Calculated properties

h-boron nitride in P63/mmc, hexagonal, vacancy-beryllium pair (V_N–Be_B), at the measured lattice, charge +1, spin 1/2, about Cs symmetry, nucleus: B with 3 N at 1.40 to 1.48 Å, 2.57 Å from the atom with the most spin, mean of 2 alike | r²SCAN on HSE06 geometries (remark: this charge is never the stable one; in a test radical the isotropic part was over 25% off the all-electron value) | isotropic ¹¹B hyperfine coupling constant: 7.05 MHz | dipolar hyperfine coupling T of ¹¹B (A∥ = a_iso + 2T): 1.03 MHz